gallium zinc oxide (amorphous, 2 Ga per 1 Zn), O atom (bonded to 2 Ga and 1 Zn; 2.85 Å from the defect) (the higher in coupling of 2 such) at an O vacancy holding two H (charge 0; as two H on metals; the missing O was bonded to 3 Ga; nearest metals Ga at 1.6 Å, Ga at 2.2 Å, Ga at 3.1 Å, Zn at 3.2 Å and Ga at 3.3 Å) by r²SCAN (remark: such values missed their lab check; a learned potential made the glass) -> ¹⁷O C_Q 5.37 MHz, electric field gradient asymmetry parameter 0.33
monoclinic ZrO2, C–vacancy defect pair (C_O–Vac_O), charge +1, spin 1/2, on the O site with 4 Zr at a mean 2.21 Å and the O site with 3 Zr at a mean 2.09 Å, about C1 symmetry, nucleus: Zr with 6 O at 2.07 to 2.24 Å and 1 C at 2.38 Å, 2.38 Å from the atom with the most spin by DD-PBE0 on HSE06 geometries (remark: this charge is never the stable one) -> ⁹¹Zr nuclear quadrupole coupling constant (NQCC) -22.7 MHz, Voronoi spin population of the atom 0.049 electrons
aqueous-phase scission of the hafnium–oxygen bond in Hf(OH)3-OHf(OH)3 (a molecular model for HfO2) by HCl, 3 extra explicit H2O, [preassociated etchant] = 1 M, via initial coordination of the entering group to the metal by PBE0-D3(BJ)/SMD//B3LYP-D4 (remark: this method missed its lab check; includes the metal's uptake of water; the metal may hold too few waters; forms with a further bridge, which can be much lower, were left out) -> reactant-complex free energy at 25 °C, referenced to the free reactants -91.4 kJ mol⁻¹, relative Gibbs energy of TS1 (Hf-Cl formation, 25 °C, separated reactants taken as zero) -71.6 kJ mol⁻¹, ΔG(INT) relative to isolated reactants (bond unbroken, new metal-bound group other than H₂O, T = 25 °C) -111.8 kJ mol⁻¹, ΔG(isolated reactants → transition state 2) for cleavage of the Hf–O bond at 25 °C -61.8 kJ mol⁻¹, free energy of the product complex with respect to the isolated reactants at 25 °C -73.9 kJ mol⁻¹
clean TiN(100), C atom (bonded to 2 H, C and Ga, and to Ti of the surface; one of 2 alike) of intact adsorbed GaEt3, θ = 0.86 nm⁻² by r²SCAN ΔSCF on r²SCAN+rVV10 geometries (remark: its lab check passed, but had no case like this; the hole is probably overscreened in this small cell) -> binding energy of the C 1s photoemission line (zero at the Fermi level, calibrated using one measured line) 284.68 eV
gas-phase electron-impact dissociative ionization e + MgH(OH) → MgH⁺ + OH + 2e by PBE0-D3(BJ)//ωB97X-D3(BJ) (remark: not checked against measurements) -> 0 K thermochemical limit for the reaction 11.55 eV
pair of neutral Li and Ar atoms in vacuum, for the lowest-energy unrestricted determinant found by scalar-relativistic r²SCAN -> expectation value of the S² operator with the atoms 3.25 Å apart 0.75
SiO2/Si(001) interface, Si atom (bonded to 4 O at 1.60 to 1.62 Å; 5.6 Å into the amorphous SiO2 from the interface) (the lower in binding energy of 2 such) in a stack by HSE06 ΔSCF (remark: atoms' shifts narrowly missed their lab check; one small model of the interface; the frozen core made Si's shifts 12% too large in test molecules; includes this model's interface dipole) -> Si 2p CLS vs. mean BE inside the Si 3.94 eV
Σ51 (551)[1-10] symmetric tilt grain boundary in CsCl-type IrAl by r²SCAN (remark: not checked against measurements) -> work of separation (W_sep) 3.14 J m-2
4H-SiC (P63mc), As on Si's site next to a vacancy of Si, 4H polytype, charge -1, spin 1, on the quasi-cubic site of Si and the quasi-cubic site of Si, about C1 symmetry, nucleus: Si with 4 C at 1.83 to 1.90 Å, 4.92 Å from the atom with the most spin by DD-PBE0 on HSE06 geometries (remark: the isotropic part lacks core polarization) -> isotropic hyperfine constant a(²⁹Si) 15.1 MHz, anisotropic part b of the silicon-29 hyperfine interaction (where A∥ = a + 2b) 0.18 MHz
Ir(111), with a quarter layer of O in fcc hollows (2×2), C atom (in CH3; bonded to 3 H, and to O of the surface) of reacted SiMe3(NMe2) (split into C4H12NSi (on Ir and O) and CH3 (on O)), coverage 0.98 per nm² by RPBE ΔSCF on r²SCAN+rVV10 geometries (remark: its lab check passed, but had no case like this; other products may be lower) -> binding energy of the C 1s photoemission line (zero at the Fermi level, calibrated using one measured line) 286.13 eV
RhSi (Pnma, orthorhombic), Rh excess of 0.2 at.% by PBEsol + transition-state theory with r²SCAN vibrations (remark: the same calculation in r2SCAN missed its lab check on diffusion in compounds; a lower path may exist) -> diffusion activation energy Q of Si along [100] for net transport, not tracer diffusion, at 300 °C 1.80 eV, log10 of the mass-transport (non-tracer) diffusion coefficient of Si along the a axis in cm²/s at 100 °C -29.8, log10 of the mass-transport (non-tracer) diffusion coefficient of Si along the a axis in cm²/s at 300 °C -21.3, log10 of the mass-transport (non-tracer) diffusion coefficient of Si along the a axis in cm²/s at 400 °C -18.9
decomposition of SiH2I* into SiHI* and H* over Ni/Si-terminated NiSi(010) (lattice constants ordered b < a < c) by rev-vdW-DF2 (remark: this method missed its lab check; the barrier may be too low, as DFT didn't follow the whole path) -> energy barrier for the surface reaction from the adsorbed initial state 0.34 eV
gaseous B(SH)3, name: tris(sulfanyl)borane by r²SCAN-D4//ωB97X-D3(BJ) (remark: not checked against measurements; the ion is at best metastable) -> adiabatic electron affinity 0.06 eV, first VDE of the corresponding monoanion 1.08 eV
Σ39 (752)[-111] symmetric tilt grain boundary in CsCl-type RuAl by r²SCAN (remark: not checked against measurements) -> grain boundary formation energy 1.676 J m-2, ΔV/A 0.28 Å
pair of neutral He and F atoms in vacuum, lowest state found, referenced to the free atoms by scalar-relativistic r²SCAN (remark: not checked against measurements) -> pair interaction energy at an interatomic distance of 0.25 Å 295.8 eV, pair interaction energy at an interatomic distance of 0.3 Å 191.5 eV, pair interaction energy at an interatomic distance of 0.35 Å 127.5 eV, pair interaction energy at an interatomic distance of 0.4 Å 87.05 eV, pair interaction energy at an interatomic distance of 0.45 Å 60.91 eV, pair interaction energy at an interatomic distance of 0.5 Å 43.80 eV
low-temperature Sn2Ni3, geometry optimized at the r²SCAN level, axis convention b < a < c by r²SCAN + Boltzmann transport with a constant mean free path (remark: not checked against measurements) -> transverse ordinary magnetoresistance Δρ/ρ0 (three-axis mean, B × mean free path = 100 T·nm) 4.6 %, transverse ordinary magnetoresistance Δρ/ρ0 (three-axis mean, B × mean free path = 1000 T·nm) 84 %, longitudinal orbital MR (three-axis average, field × mean free path = 100 T nm) 2.3 %, longitudinal orbital MR (three-axis average, field × mean free path = 1000 T nm) 34 %
nitrogen incorporated in place of oxygen in an amorphous In-Ga-O network (In-to-Ga ratio of 1 to 1), at an O site originally bonded to Ga at 1.82 Å, In at 2.03 Å, Ga at 2.11 Å by DD-PBE0 (remark: a learned potential made the glass; not checked against measurements, and a related check on crystals missed; one site in one model; includes a lasting rearrangement of the glass) -> (+/-) thermodynamic transition level below the conduction band edge 1.16 eV, (+/-) thermodynamic transition level above the valence band edge 2.55 eV
low-density amorphous InGaZnO4 (5.53 g/cm³), Ga atom (bonded to 4 O; 2.84 Å from the defect) at interstitial H (charge +1; as a hydroxyl; nearest metals In at 2.6 Å, In at 2.6 Å, In at 2.7 Å, Ga at 2.8 Å and Ga at 2.8 Å) by LAK on r²SCAN geometries (remark: such values missed their lab check; a learned potential made the glass; includes a lasting rearrangement of the glass) -> quadrupole interaction constant C_Q of the ⁷¹Ga nucleus -9.9 MHz
beta-Si3N4, diffusion of interstitial K, path: the lowest for long-range travel along one line, charge +1 by r²SCAN (remark: not checked against measurements) -> migration barrier at a hydrostatic volumetric strain of -1.5% 0.099 eV, migration barrier at a hydrostatic volumetric strain of +1.5% 0.093 eV, activation energy for migration under -2% biaxial strain in the (001) plane 0.128 eV, activation energy for migration under +2% biaxial strain in the (001) plane 0.072 eV, migration energy at -1% strain under uniaxial stress along [100] 0.101 eV, migration energy at +1% strain under uniaxial stress along [100] 0.093 eV
clean (110) surface of tungsten, reaction [C5H13O2Si]* + Ru(tmm)(CO)3 → [C5H13O2Si]Ru(tmm)(CO)2* + CO (Ru(tmm)(CO)3 = tricarbonyl(trimethylenemethane)ruthenium) at a full inhibitor layer of trimethoxy(propyl)silane (bound by Si(nPr)(OMe)3 → SiC5H13O2* + CH2O* + ½ H2; 2.0 per nm²), surface cell area 1.48 nm² by r²SCAN+rVV10 (remark: an unconfirmed saddle) -> atoms-in-molecules (AIM) charge of the reacting O atom at the transition state -1.39 e, atoms-in-molecules (AIM) charge of the reacting Ru atom at the transition state 0.86 e, atoms-in-molecules (AIM) charge of the reacting C atom at the transition state 1.18 e
CH3N(CH3)CH2CHN(CH2)CH2(a) → CH2CHN(CH2)CH2(a) + N(CH3)2(a) at the Si-terminated NiSi2(111) surface by r²SCAN+rVV10//rev-vdW-DF2 (remark: not checked against measurements) -> reaction energy for separately adsorbed reactants and products -0.96 eV
Si2N2O (Cmc2_1, orthorhombic), N–vacancy defect pair (N_O–Vac_O), charge +2, spin 1/2, about Cs symmetry, nucleus: N with 2 Si at 1.68 Å, part of the defect and with the most spin by HSE -> smallest-magnitude principal value of the ¹⁴N hyperfine tensor -10.1 MHz, intermediate-magnitude principal value of the ¹⁴N hyperfine tensor -11.6 MHz, principal ¹⁴N hyperfine coupling constant of largest magnitude 102 MHz, core polarisation term of the ¹⁴N isotropic HFCC -37.2 MHz
Pca2_1 Hf0.5Zr0.5O2:(Al,Ga) with 3.12% Al and 3.12% Ga on the cation sublattice and 1.56% charge-compensating V_O on the O sublattice, zero external stress, single Hf15Zr15AlGaO63 SQS cell, concerted ferroelectric switching by O migration across the cation layers via Pbcm by r²SCAN (remark: not checked against measurements) -> energy barrier for polarization reversal 150.4 meV per formula unit, reaction energy of polarization switching, E_final − E_initial, without dopant rearrangement 7.6 meV per formula unit, Psp (half the switching charge along c) 73.2 μC/cm2
gas-phase dissociative ionization e⁻ + HfCl3(NHMe) → HfCl3 + NHMe⁺ (rearranged) + 2 e⁻ by PBE0-D3(BJ)//ωB97X-D3(BJ) (remark: not checked against measurements) -> 0 K thermochemical limit for the reaction 10.40 eV
fluorine-passivated Si(100)-2×1 surface with a single F on every dimer atom, surface Si atom (bonded to F and 3 Si; 1.5 Å below the surface's top heavy atom; one of 8 alike) by r²SCAN on r²SCAN+rVV10 geometries -> ground-state QTAIM charge of Si 0.87 e, Q_Bader of Si (final state, incl. core-hole charge) -0.23 e
pristine molybdenum (110) substrate, Al atom (bonded to 3 Cl, and to 2 Mo of the surface) of intact adsorbed AlCl3, θ = 0.89 nm⁻² by r²SCAN on r²SCAN+rVV10 geometries (remark: at best metastable, as a reacted form is lower) -> ground-state QTAIM charge of Al 1.91 e, Q_Bader of Al (final state, incl. core-hole charge) 1.29 e, extra electrons in the adsorbate's Bader volumes with the core hole relative to the ground state (overestimate of charge transfer) 1.34
gaseous Rh(Me-amd)(CO)2, name: dicarbonyl(N,N'-dimethylacetamidinato)rhodium by PBE0-D3(BJ)//ωB97X-D3(BJ) (remark: not checked against measurements) -> VIE 7.52 eV, IP_ad 7.11 eV, adiabatic electron affinity 0.39 eV, first VDE of the corresponding monoanion 1.38 eV
protolytic elimination of C2H6 from Zn(C2H5)2 + N2H4 to form Zn(NH2NH)(C2H5) in the gas phase by transition-state theory with Eckart tunneling on PW6B95-D3(BJ)//ωB97X-D3(BJ) (remark: the same calculation in ωB97M-V missed its lab check on rates) -> log10 k_HPL at 100 °C (k in cm³/molecule/s) -27.6, log10 k_HPL at 200 °C (k in cm³/molecule/s) -25.0, log10 k_HPL at 300 °C (k in cm³/molecule/s) -23.2, log10 k_HPL at 400 °C (k in cm³/molecule/s) -21.8
CO on a Si0.5Ge0.5(100) slab with Si-bound OH and Ge-bound H on each dimer, on alternating sides of the row, molecular adsorbate, areal density 0.82 nm⁻² by r²SCAN+rVV10 (remark: one random arrangement of the alloy; at best metastable, as a reacted form is lower in r2SCAN+rVV10) -> net Bader charge of the adsorbate 0.01 e, adsorbate-induced shift of the vacuum level 0.01 eV
isolated slab with 6 metal-atom layers built from bulk ferroelectric Pca21 ZrO2 in the (001) orientation, polar direction c, 1×2 lateral cell, positive face capped with 2 OH⁻ and negative face with 2 H⁺, 2 Al atoms on the Zr sublattice and 1 vacant O site per 53 Å² cell, dopants confined to the outermost cation layer of the positive-polarity face by r²SCAN+rVV10 (remark: not checked against measurements; includes a lasting rearrangement of the host; sensitive to the arrangement of H) -> change in the vacuum level difference across the slab relative to the undoped slab (positively polarised face minus negatively polarised face) 0.03 eV
gaseous tetrakis(tert-butoxo)hafnium (Hf(OtBu)4), Hf atom (bonded to 4 O), isolated gas-phase molecule by r²SCAN ΔSCF on r²SCAN+rVV10 geometries (remark: its lab check passed, but lacked some of these elements; its calibration, in a metal, may not carry over; less sure for a transition metal in a compound) -> EB(Hf 4f7/2) (E_vac = 0, calibrated to one experimental line) 21.07 eV
AuCu (P4/mmm, tetragonal), anti-phase boundary on the (111) plane, fault vector 1/2[10-1] by r²SCAN (remark: this method missed its lab check) -> planar fault energy 70.5 mJ/m²